With r2SCAN meta-GGA, we obtain for Ga2Pt4Ba3 (space group C2/m) an ε_2 at 3 eV excluding the intraband (Drude) term of 10 and an ε_2 at 5 eV excluding the intraband (Drude) term of 5.3.
With r2SCAN meta-GGA, we obtain for CoZrMg2 (space group P4mm) an ε_2 at 0.5 eV excluding the intraband (Drude) term of 48, an ε_2 at 0.75 eV excluding the intraband (Drude) term of 43, an ε_2 at 1 eV excluding the intraband (Drude) term of 26, an ε_2 at 1.25 eV excluding the intraband (Drude) term of 24, an ε_2 at 1.5 eV excluding the intraband (Drude) term of 24 and an ε_2 at 2 eV excluding the intraband (Drude) term of 20.